First-principles data

breakdown of CHCHCHCCH already adsorbed on Co/Si-terminated CoSi(100) into CHCHCHC* and CH* by optB88-vdW//rev-vdW-DF2 (remark: not checked against measurements) -> surface reaction energy ΔE, each adsorbate in its own cell -0.19 eV
gas-phase NbS₂ fragmenting into NbS and atomic sulfur by CCSD(T)//ωB97X-D3(BJ) (remark: not checked against measurements) -> D_0 5.07 eV
wurtzite AlN co-doped with Mg on 2.08% of cation sites and O on 2.08% of anion sites, zero external stress, single Al₄₇MgN₄₇O SQS cell, concerted ferroelectric switching via layered hexagonal geometry by PBEsol (remark: the same calculation in r2SCAN+rVV10 missed its lab check; real films switch at far lower fields) -> ideal coercive field from the steepest point of the switching energy profile, forward 26.7 MV/cm, E_c,int from the path's maximum slope, backward direction 26.7 MV/cm
monoclinic HfO₂(1̄11) hydroxylated to 2.3 bridged and 2.3 terminal OH groups/nm², surface O atom (bonded to Hf, and to C of the adsorbate; accepting an H bond from O; level with the adsorbate-free surface's top heavy atom) beside reacted CH2 (turned into CH3 (with H from the slab, on O)), surface coverage 0.76 nm⁻² by r2SCAN on r2SCAN+rVV10 geometries (remark: other products may be lower) -> Bader charge on O in the ground state -1.23 e, Bader atomic charge q(O) in the core-hole final state, hole charge counted -0.72 e
C substituted for Si at the (101) twin boundary in TiSi₂ (C54 structure), 1.24 solute atoms per nm², with a the shortest axis and c the longest by PBEsol + Landauer transport (remark: the same calculation in r2SCAN missed its lab check on pure metals' clean boundaries; may not be converged) -> change in specific resistance relative to the clean grain boundary 0.029 fΩ m², ASR (area-specific resistance) 0.999 fΩ m², average electron reflection coefficient 39.1 %, specific Landauer conductance (per unit area) 0.3916 ×10¹⁵ S/m²
interstitial C near the interface of SiO2 on 4H-SiC(11-20), 0.9 Å into the 4H-SiC from interface 1, bonded to 1 C + 2 Si at charge +2, bonded to 1 C + 3 Si at charge -2 by HSE06 (remark: one site in one model; one charge is only metastable; a lower state of another sort isn't counted; the defect moves or rebonds away from this site; this method missed its lab check) -> (0/-1) charge transition level above the VBM of 4H-SiC 3.85 eV, 0/-1 defect level measured down from the conduction-band bottom of 4H-SiC -0.71 eV, E_t − E_v (0/-1), a-SiO₂ 6.25 eV, trap level (0/-1) below E_C of a-SiO₂ 1.22 eV
aqueous SiH₂(OH)-Ge(GeH₃)₃ + HF reaction (Si–Ge cleavage, SiGe cluster model), 3 extra explicit H2O, [etchant] = 1 M, associative pathway by ωB97M-V/SMD//B3LYP-D4 (remark: this method missed its lab check; ωB97M-V's barriers for Ge and SiGe are far above those from measured etch rates) -> Gibbs free energy barrier at 25 °C (largest rise from the reactants or any preceding minimum) 54.6 kJ/mol, per-bond log10 TST rate (rate in s⁻¹) for 1 M etchant at T = 25 °C 3.2, log k_2 (Eyring, per bond, k_2 in M⁻¹ s⁻¹, 25 °C, infinite dilution) 3.2
Si3N4 [P63/m], β-Si3N4-type structure, in shear on (11-20) along [0001], other stresses relaxed by r2SCAN -> shortest Si–N bond length at peak stress among bonds present in the unstrained crystal 1.7 angstrom, d_max(Si–N) at peak stress over pairs that are neighbors at zero strain 1.83 angstrom